We ran derived from r²SCAN and from Eliashberg theory (on PBEsol's linear response) on HfZnAl in Imma and found that its thermodynamic critical field at 0 K is 0 mT.
We ran derived from PBE and from Eliashberg theory (on PBEsol's linear response) on LiScRuSn in F-43m and found that its thermodynamic critical field at 0 K is 14 mT.
When LaPd2B2C in I4/mmm is calculated with derived from r²SCAN and from Eliashberg theory (on PBEsol's linear response), the thermodynamic critical field at 0 K is 8 mT.
When Mo3Re in R-3m is calculated with derived from r²SCAN and from Eliashberg theory (on PBEsol's linear response), the thermodynamic critical field at 0 K is 210 mT.
When LaPt2B2C in I4/mmm is calculated with derived from r²SCAN and from Eliashberg theory (on PBEsol's linear response), the thermodynamic critical field at 0 K is 56 mT.
When SrPt2B2C in I4/mmm is calculated with derived from r²SCAN and from Eliashberg theory (on PBEsol's linear response), the thermodynamic critical field at 0 K is 0 mT.